{"compound": "Br3Cl3Zr2", "space_group": "No. 6", "method": "r²SCAN+rVV10", "formation energy [eV per atom]": -1.85}